Calculated properties

With PET-OMat-S (machine-learned potential), we obtain for CoAg (P-6m2) (remark: without LO-TO splitting) an ω_max(Γ) of 212 1/cm.